the gas-phase dissociation ZnMe(Me-amd) → ZnMe + Me-amd, Me-amd: N,N'-dimethylacetamidinato
functional: r2SCAN-D4//ωB97X-D3(BJ)
remark: not checked against measurements
bond dissociation energy at 0 K: 3.46 eV

gas-phase bond fission of ZnCl₂(CO) yielding ZnCl(CO) + Cl
functional: B2GP-PLYP-D3(BJ)//ωB97X-D3(BJ)
remark: not checked against measurements; a ligand is only loosely held, with no true bond
bond dissociation energy at 0 K: 4.41 eV

gas-phase bond fission of ClCN yielding CCl + N, parent molecule: cyanogen chloride
functional: CCSD(T)//ωB97X-D3(BJ)
remark: not checked against measurements
bond dissociation energy at 0 K: 7.78 eV

gas-phase bond fission of SiF₃Br yielding SiF₃ + Br
functional: B2GP-PLYP-D3(BJ)//ωB97X-D3(BJ)
remark: not checked against measurements
bond dissociation energy at 0 K: 4.17 eV

gas-phase dissociation GeMe3F → GeMe2F + CH3
functional: ωB97M-V//ωB97X-D3(BJ)
remark: not checked against measurements
bond dissociation energy at 0 K: 3.46 eV

the gas-phase dissociation Lu(OH)3 → Lu(OH)2 + OH
functional: ωB97M-V//ωB97X-D3(BJ)
remark: not checked against measurements
bond dissociation energy at 0 K: 5.19 eV

gas-phase dissociation BMe(OH)2 → BMe(OH) + OH
functional: B2GP-PLYP-D3(BJ)//ωB97X-D3(BJ)
remark: not checked against measurements
bond dissociation energy at 0 K: 6.25 eV

the gas-phase dissociation AsH3 → AsH2 + H
functional: B2GP-PLYP-D3(BJ)//ωB97X-D3(BJ)
remark: not checked against measurements
bond dissociation energy at 0 K: 3.03 eV